[scalar-relativistic MP2] isolated neutral H–Rb atom pair, lowest electronic state found, relative to the separate atoms (remark: not checked against measurements): E_int at R = 0.25 Å = 484.6 eV, E_int at R = 0.3 Å = 328.8 eV, E_int at R = 0.35 Å = 236.1 eV, E_int at R = 0.4 Å = 175.9 eV, E_int at R = 0.45 Å = 134.0 eV, E_int at R = 0.5 Å = 103.3 eV